Simulation summary

Calculations on Ba4NiNbO8 [Cmmm] with r²SCAN yield a net magnetization of 0.07 Bohr magnetons per atom.